DFT results

| compound | space group | theory | hole conductivity effective mass (directional harmonic mean) [m_0] |
|---|---|---|---|
| Zn₂SSe | P4̄m2 | GGA-PBEsol | 0.282 |